Task: estimate the r2SCAN result for the 9 non-hydroxyl O atoms (those within 4 Å of the defect) at interstitial H (charge +1; as a hydroxyl; nearest metals In at 2.6 Å, In at 2.6 Å, Ga at 2.8 Å, Zn at 3.4 Å and In at 3.5 Å) in amorphous InGaZnO4 with a low mass density of 4.75 g cm⁻³ (remark: not checked against measurements; a learned potential made the glass; without the cell's charged background, about 0.2 eV higher per unit of positive charge).
Answer: mean initial-state chemical shift in O 1s binding energy with respect to the same sites in the defect-free host 0.07 eV

Task: estimate the optB88-vdW//r²SCAN+rVV10 result for the reaction O-H* + SiH4 → O-SiH3* + H2 on a-SiO2 with a surface OH coverage of 4.1 per nm² (1.45 nm² of surface per supercell) (remark: r2SCAN+rVV10 missed its lab check on barriers; one patch of a glass that a learned potential made; the slab has a lower form).
Answer: reaction barrier from the adsorbed state 1.55 eV and apparent activation energy relative to the separated reactants 1.12 eV